Q: What does DFT (r2SCAN) give for BaGaH5 (No. 176)?
A: The mass density is 3.91 g/cm3 and the cohesive energy (E_coh) is 2.70 eV atom⁻¹.

Task: estimate the DFT (r2SCAN) result for Pd2Hg (No. 139).
Answer: formation energy -0.2 eV atom⁻¹

Q: What does r2SCAN+rVV10, from the optical spectrum give for niobium triselenide (No. 71)?
A: The Drude plasma frequency is 4.56 eV.
In the lab, NbSe3 (P21/m) shows a plasma energy of 1.15 eV (along chain direction).

Task: estimate the r2SCAN+rVV10 result for rubidium hexaiodopalladate(IV) (No. 12).
Answer: formation energy -0.8 eV atom⁻¹